First-principles data

Q: What does r2SCAN+rVV10 give for the reaction phenol → C6H5O* + H* (by C-H scission) on bare Ru(0001) surface (1.01 nm² of surface per supercell) (remark: not checked against measurements)?
A: The adsorbed-product state energy with respect to the isolated reactants is -2.63 eV.

Task: estimate the harmonic transition-state theory on RPBE//rev-vdW-DF2 result for loss of one H atom from adsorbed SiHCl to the surface, forming SiCl* and H*, on Si-terminated MoSi2(112) in the tetragonal phase (remark: the surface itself rearranges; the barrier may be too low, as DFT didn't follow the whole path).
Answer: log10 of the reverse rate constant in s⁻¹ at 300 °C, per site at unit coverages 5.9

Q: What does r2SCAN with HSE06 band edges give for a platinum dopant on a silicon site (PtSi) in beta-trisilicon tetranitride (remark: a charge may not be stable; such peaks were too low in GaN)?
A: The emission peak energy for radiative hole capture in charge state -2 is 2.44 eV.

Task: estimate the PBE0-D3(BJ)//ωB97X-D3(BJ) result for the gas-phase reaction e + NH2I → NH2 + I⁺ + 2e (remark: not checked against measurements).
Answer: thermodynamic energy threshold E_thr at 0 K 12.16 eV

Task: estimate the DFT (r2SCAN) result for a barium dopant on a magnesium site (BaMg) in normal spinel magnesium aluminum oxide.
Answer: barium Bader net charge at a total defect charge of 0 1.50 e

Task: estimate the r2SCAN on r2SCAN+rVV10 geometries result for an F atom (bonded to Ti; F-Ti 1.76 Å) of intact adsorbed TiF4 on adsorbate-free CoSi2(111) cut to expose an intact Si-Co-Si sandwich layer (at a coverage of 0.91/nm²).
Answer: Q_Bader of F (ground state) -0.62 e, QTAIM charge of F in the presence of the core hole, including the hole's charge 0.02 e and core-hole-induced increase in the adsorbate's Bader electron count (overestimates CT) 0.65

Q: What does optB88-vdW//r2SCAN+rVV10 give for the reaction aniline → NHPh* + H* (by N-H scission) on amine-functionalized monoclinic HfO2(001) bearing 3.8 bridging NH2 and 3.8 bridging OH groups per square nanometer (1.06 nm² of surface per supercell) (remark: r2SCAN+rVV10 missed its lab check on barriers; the slab has a lower form)?
A: The activation energy from the adsorbed state is 0.84 eV and the ΔE_TS (vs. separated reactants) is -0.15 eV.

Task: estimate the LAK on r2SCAN geometries result for an In atom (neighbours O at 2.06, 2.10, 2.11, 2.15 and 2.41 Å; nearest metal In at 3.09 Å; 2.15 Å from the defect) at an O vacancy (charge +1; the missing O was bonded to 3 In; nearest metals In at 2.1 Å, In at 2.3 Å, In at 2.5 Å, Ga at 3.2 Å and Zn at 3.6 Å) in low-density a-InGaZnO4 (ρ = 4.75 g/cm³) (remark: a learned potential made the glass; it may ionize in a larger cell; this form is never the stable one in HSE06).
Answer: N_s↑ − N_s↓ in the atom's PAW sphere 0.024 electrons, on-site p spin magnetisation within the PAW radius 0.010 electrons and on-site d spin population (PAW sphere) 0.003 electrons

Task: estimate the transition-state theory on optB88-vdW//r2SCAN+rVV10 result for MoCl5 adsorbed on a full inhibitor layer of p-toluidine (bound by toluidine → C7H8N* + ½ H2; 2.0 per nm²) on bare Mo(110) surface (1.54 nm² of surface per supercell) (remark: not checked against measurements; the adsorbed precursor is ionized, so this holds only at about one per cell; with estimated vibrations).
Answer: k_B T² d ln k_des/dT for molecular desorption at 400 °C 2.69 eV, log10[k_des,mol (s⁻¹)] at 250 °C -9.1, log10[k_des,mol (s⁻¹)] at 400 °C -3.3 and log10[k_des,mol (s⁻¹)] at 550 °C 0.4

Task: estimate the r2SCAN+rVV10 result for Sn-substituted Pca2₁ Hf0.5Zr0.5O2, 6.25% of cation sites (no applied stress, random alloy modelled by one Hf15Zr15Sn2O64 SQS, single-domain, axis convention: 1 the longest axis, 3 parallel to P on the fluorite-referenced branch) (remark: not checked against measurements).
Answer: elastic constant C11 357 GPa, elastic constant C22 397 GPa, elastic constant C33 383 GPa, elastic constant C23 125 GPa, elastic constant C13 96 GPa and elastic constant C12 138 GPa

Task: estimate the RPBE result for a palladium dopant on an aluminum site (PdAl) in cubic nickel monoaluminide in No. 221 (remark: not checked against measurements).
Answer: defect formation energy relative to the lowest-energy Pd site at the Ni-rich limit where a native defect becomes spontaneous 0.00 eV, defect formation energy relative to the lowest-energy Pd site at the Al-rich limit where a native defect becomes spontaneous 1.74 eV and relative formation energy of Pd (most stable site = 0) at chemical potentials midway between the two limits 0.83 eV

Task: estimate the r2SCAN+rVV10 result for the reaction MoO2Cl2 → MoO2Cl* + Cl* (dissociative adsorption) on bare bixbyite In2O3(111) (slab model with a 1.78 nm² lateral cell) (remark: this method missed its lab check on barriers; no saddle was found; the barrier from the intact adsorbed state is unknown).
Answer: barrier height with respect to the start of the path 0.00 eV

Q: What does hybrid DFT (HSE06) give for the oxygen-vacancy pair (OAs–VGa) in ZB gallium(III) arsenide (most stable configuration of each charge state)?
A: The ΔE_f (q = -1, E_F = E_VBM) at a hydrostatic volume change ΔV/V_0 = -1.5% is -215 meV, the ΔE_f (q = -1, E_F = E_VBM) at a hydrostatic volume change ΔV/V_0 = +1.5% is 189 meV, the change in defect formation energy at -2% biaxial strain in the (001) plane, most favorable orientation, charge state -1, Fermi level at the VBM is -539 meV, the change in defect formation energy at +2% biaxial strain in the (001) plane, most favorable orientation, charge state -1, Fermi level at the VBM is 70 meV, the change in defect formation energy at -1% strain under uniaxial stress along [110] for charge state -1, most favorable orientation, Fermi level at the VBM is -211 meV and the change in defect formation energy at +1% strain under uniaxial stress along [110] for charge state -1, most favorable orientation, Fermi level at the VBM is -9 meV.

Task: estimate the DD-RSH-CAM result for a calcium dopant on a gallium site (CaGa) in hexagonal gallium(III) nitride.
Answer: closest calcium–nitrogen distance, charge state +1 2.18 angstrom, Ca off-site displacement, q = +1 0.16 angstrom, closest calcium–nitrogen distance, charge state 0 2.19 angstrom, Ca off-site displacement, q = 0 0.14 angstrom, closest calcium–nitrogen distance, charge state -1 2.17 angstrom and Ca off-site displacement, q = -1 0.02 angstrom

Q: What does HSE06 + Boltzmann transport with a constant mean free path give for C15 CaPt2 in No. 227 (r2SCAN-relaxed structure) (remark: the same calculation in r2SCAN missed its lab check; the mean Hall coefficient's sign depends on the scattering that is assumed)?
A: The 295 K ordinary Hall coeff. (low field, − for electrons, + for holes) is -0.173 ×10⁻¹⁰ m³/C.

Task: estimate the CCSD(T)//ωB97X-D3(BJ) result for the gas-phase dissociative ionization e⁻ + SOF4 → SOF3⁺ + F + 2 e⁻ (remark: not checked against measurements).
Answer: thermodynamic energy threshold E_thr at 0 K 12.31 eV

Q: What does DFT (r2SCAN) give for an oxygen-site vacancy (VO) in α-stannous oxide (charge 0, atom: Sn with 3 O at 2.23 to 2.26 Å, 2.2 Å from the defect) (remark: the vacancy's electrons may be shared out unevenly)?
A: The QTAIM atomic charge of Sn in the ground state is 0.97 e and the Δq_Bader(Sn) relative to the pristine bulk is -0.35 e.

Q: What does ωB97M-V//r2SCAN+rVV10 give for the reaction OH* + nPrCOOH → C4H7O2* + H2O (nPrCOOH = butanoic acid) on amorphous SiO2 surface with an OH density of 4.1 nm⁻² (1.45 nm² of surface per supercell) (remark: not checked against measurements; one patch of a glass that a learned potential made; the slab has a lower form)?
A: The adsorbed-product state energy with respect to the isolated reactants is -0.69 eV, the reaction energy from the separated reactants to the separated products is -0.15 eV and the desorption energy of the gaseous by-product is 0.54 eV.

Task: estimate the DFT (r2SCAN) result for AlB2 in P6/mmm (r2SCAN structure).
Answer: average Fermi velocity 15.8 ×10⁵ m/s

Task: estimate the RPBE//rev-vdW-DF2 result for CF3CHCHC(CF3)O adsorbed on Al-terminated θ-CuAl2(001) (remark: the same calculation in rev-vdW-DF2 missed its lab check on binding energies).
Answer: harmonic ΔG_ads at 200 °C, 10 Pa -0.28 eV, harmonic ΔG_ads at 300 °C, 10 Pa 0.05 eV and harmonic ΔG_ads at 400 °C, 10 Pa 0.37 eV

Q: What does a collision-limit estimate on ωB97M(2)//PBE0-D3(BJ) with Lindemann falloff give for the gas-phase reaction Al(CH3)2F → Al(CH3)2 + F (remark: not checked against measurements)?
A: The lg(k_upper / s⁻¹) at 300 °C, 100 Pa of N2 is -44.2.

Task: estimate the ωB97M-V//ωB97X-D3(BJ) result for the gas-phase protolysis Ni(CH2CHCH2)Cp + HI → NiCpI + CH3CHCH2 (remark: this method missed its lab check on activation energies).
Answer: activation enthalpy at 298 K relative to the separated reactants on the triplet surface 62.5 kJ mol⁻¹

Task: estimate the ωB97M-V/SMD//B3LYP-D4 result for the aqueous cleavage of the Sn-O bond of Sn(OH)3-OSn(OH)3 (a cluster model of SnO2) by water (4 further explicit waters, in pure water, hydrolysis) (remark: this method missed its lab check; includes the metal's uptake of water; the metal may hold too few waters; forms with a further bridge, which can be much lower, were left out).
Answer: Gibbs free energy of association of the separated reactants into the reactant complex at 25 °C -76.5 kJ mol⁻¹, Gibbs energy of activation Δ‡G from separated reactants (tin–oxygen bond cleavage, T = 25 °C) -32.6 kJ mol⁻¹ and ΔG(separated reactants → product complex) at 25 °C -48.9 kJ mol⁻¹

Task: estimate the CCSD(T)//ωB97X-D3(BJ) result for gaseous MoCl2 (name: molybdenum dichloride) (remark: not checked against measurements).
Answer: vertical IP 8.78 eV, AIE 8.62 eV, vertical EA 1.73 eV, EA_ad 2.45 eV and first VDE of the corresponding monoanion 2.76 eV

Q: What does a collision-limit estimate on CCSD(T)//PBE0-D3(BJ) give for the gas-phase reaction SnH3(NH2) → SnH3 + NH2 (remark: not checked against measurements)?
A: The log10 of an upper bound on the high-pressure rate constant in s⁻¹ at 200 °C is -16.6, the log10 of an upper bound on the high-pressure rate constant in s⁻¹ at 300 °C is -10.6 and the log10 of an upper bound on the high-pressure rate constant in s⁻¹ at 400 °C is -6.5.

Q: What does DFT (r2SCAN) give for an O vacancy with added F near the interface of amorphous HfO2 on amorphous InGa3Zn2O8 (5.8 Å into the amorphous HfO2 from interface 1) (remark: one site in one model; shallow levels aren't counted)?
A: The q for E_VBM ≤ E_F ≤ E_CBM in a-InGa3Zn2O8 is 1 e.

Task: estimate the ωB97M-V/SMD//B3LYP-D4 result for the first transition state in the aqueous cleavage of the V-O bond of VO(OH)2-OVO(OH)2 (a cluster model of V2O5) by HF2⁻ (3 further explicit waters, etchant at 1 mol/L, a path on which the metal first binds the new group; at this point: V-F forms and H transfer).
Answer: V–O(leaving group) Wiberg bond index 0.86, IAO atomic charge at the V centre 1.49 e, leaving O atom charge (IAO) -0.79 e and V-F Wiberg bond order (forming bond) 0.19

Task: estimate the PBEsol (partly with r2SCAN force constants) + T-matrix and Boltzmann transport result for a germanium dopant on an indium site (GeIn) in cubic indium(III) phosphide in No. 216 (defects of charge +1 at 1 × 10²⁰ cm⁻³, no scattering by free electrons or holes) (remark: the same calculation in r2SCAN missed its lab check on dopants that give free carriers).
Answer: avg. phonon-defect scattering rate (ΔM only, f = 0.5 THz) 0.0080 ns⁻¹, avg. phonon-defect scattering rate (ΔM only, f = 1 THz) 0.17 ns⁻¹, avg. phonon-defect scattering rate (ΔM only, f = 1.5 THz) 1.8 ns⁻¹, avg. phonon-defect scattering rate (ΔM only, f = 2 THz) 14 ns⁻¹ and avg. phonon-defect scattering rate (ΔM only, f = 3 THz) 14 ns⁻¹

Q: What does scalar-relativistic CCSD(T) give for an isolated Br⁰–I⁰ atom pair (lowest-energy electronic solution found, vs. two non-interacting atoms) (remark: not checked against measurements)?
A: The interatomic potential energy U(r) at r = 0.35 Å is 7428.8 eV, the interatomic potential energy U(r) at r = 0.8 Å is 566.4 eV, the interatomic potential energy U(r) at r = 0.9 Å is 352.9 eV, the interatomic potential energy U(r) at r = 1 Å is 228.7 eV, the interatomic potential energy U(r) at r = 1.1 Å is 152.7 eV and the interatomic potential energy U(r) at r = 1.2 Å is 103.6 eV.

Q: What does optB88-vdW//rev-vdW-DF2 give for the cleavage of one Al–Cl bond in adsorbed Al(CH3CH(CH3)O)Cl2 to give adsorbed Al(CH3CH(CH3)O)Cl and Cl on Al-terminated Al3Ti(110) (remark: this method puts whole depositions too far uphill)?
A: The Δ_rE for separately adsorbed species is 0.33 eV.

Q: What does ωB97M-V/C-PCM//B3LYP-D4 give for the aqueous cleavage of the W-O bond of WO2(OH)-OWO2OH (a cluster model of WO3) by H3PO4 (3 further explicit waters, etchant at 1 mol/L, a path on which the metal first binds the new group) (remark: this method missed its lab check; rough, as its top isn't a saddle; the metal has fewer neighbors than in many solids, so may react far more easily than its film; the metal may hold too few waters; ωB97M-V's barriers on metals are below measured ones; forms with a further bridge, which can be much lower, were left out)?
A: The largest free energy barrier at 25 °C measured from the reactants or any preceding minimum is 70.7 kJ mol⁻¹ and the log₁₀(k_TST/s⁻¹) per bond (25 °C, [etchant] = 1 M) is 0.4.

Task: estimate the DFT (r2SCAN) result for an antimony dopant on a silicon site (SbSi) in orthorhombic disilicon dinitride oxide in No. 36 (charge -1, atom: O with 1 Si at 1.63 Å and 1 Sb at 2.07 Å, 2.1 Å from the defect).
Answer: QTAIM atomic charge of O in the ground state -1.51 e and Δq_Bader(O) relative to the pristine bulk 0.13 e